DFT results

compound  space group  functional  result
hexagonal GeSe  P63/mmc, No. 194  rMS-RPBEl  density of states N(E) averaged over approximately E_F ± 0.2 eV 0.142 states/eV per atom
hexagonal ordered Ti2Ga0.5Al0.5N  P-6m2, No. 187  optPBE-vdW  density of states N(E) averaged over approximately E_F ± 0.2 eV 0.457 states/eV per atom
NbV2P  Cmcm  optPBE-vdW  density of states N(E) averaged over approximately E_F ± 0.2 eV 0.615 states/eV per atom
monoclinic Ir2CoGe4  C2/m, No. 12  PBEsol  density of states N(E) averaged over approximately E_F ± 0.2 eV 0.393 states/eV per atom; spin polarisation near the Fermi level -10.11 %; maximum atom-resolved spin moment 0.412 Bohr magnetons